Computed values

Ag2 Ge1 S3 Te1 Zn1 (Cm, #8); HSE (remark: doubtful); hole mass (harmonic mean over directions): 0.729 m_e